[rVV10] C26H20N2O4Te4 in C2/c (remark: without LO-TO splitting): ω_max(Γ) = 3086 1/cm
[HSE06+D3] C10H12P2O4 in P-1: calculated minimum direct energy gap = 4.883 eV
[SevenNet-0 (machine-learned potential)] K2CuAuCl6 in I4/mmm, +1% biaxial strain in the (001) plane: energy difference ΔE with respect to the unstrained lattice = 0.366 meV atom⁻¹, avg. in-plane stress (+ = tension) = 0.195 GPa
[LDA] IrCu4Al5 in C2/m (remark: doubtful: it includes the strain energy of another functional's geometry): formation energy from the elements = -0.36 eV/atom
[OFR2] fluorite-type AuIn2, +3.6% [001]/[110] shear strain: stress in shear = 0.756 GPa
[optB88-vdW] SrNiCuZn in R3m: density of states N(E) averaged over approximately E_F ± 0.2 eV = 0.465 states/eV per atom, average Fermi velocity = 5.165 10⁵ m/s
[r²SCAN+rVV10] W4PtS10 in C2/m: density ρ = 7.335 g/cm^3, avg. NN distance r_NN = 2.392 Å, a-axis lattice constant = 29.01 Å, unit-cell parameter b = 3.295 Å, cell parameter along the c axis = 5.926 Å, lattice angle β of the conventional cell = 90.34 deg
[PBEsol] Al3PtAu2 in P4/mmm: formation energy from the elements = -0.52 eV/atom